First-principles data

Q: What does r2SCAN give for W at the Σ5 symmetric tilt grain boundary with [001] tilt axis and (310) GB plane in bcc Mo (Γ = 1/0.78 atoms/nm²) (remark: not checked against measurements)?
A: The surface segregation energy from a substitutional site in bulk Mo, solute at its most stable site on either fracture surface (negative if bound) is 0.00 eV.